First-principles data

At the HSE06 on r2SCAN geometries level, an In atom (bonded to 6 O at 2.04 to 2.36 Å) in indium gallium oxide (amorphous, 3 In per 1 Ga) (quenched, defect-free, sample ID 1) (remark: such values missed their lab check, which had only other elements; a learned potential made the glass) shows a nuclear quadrupole interaction constant C_Q(¹¹⁵In) of -337 MHz.
According to DFT-r2SCAN, an In atom (bonded to 6 O at 2.07 to 2.64 Å) in amorphous In-Ga-Zn-O (In:Ga:Zn = 2:1:2) (quenched, defect-free, sample ID 4) (remark: such values missed their lab check, which had only other elements; a learned potential made the glass) has a nuclear quadrupole interaction constant C_Q(¹¹⁵In) of 156 MHz and a quadrupolar asymmetry parameter η_Q of 0.66.